With TASK, we obtain for C on Si's site near the interface of nitrided SiO2 on the polar faces of 4H-SiC (0.9 Å into the amorphous SiO2 from interface 2, the C face, (000-1), of 4H-SiC against nitrided SiO2, at a site bonded to 1 C + 3 O) (remark: one site in one model; includes a wider rearrangement of the stack; not converged with the cell's size; its depth differs with its charge; the same calculation in HSE06 missed its lab check) an effective correlation energy U (charge +1) of -0.61 eV.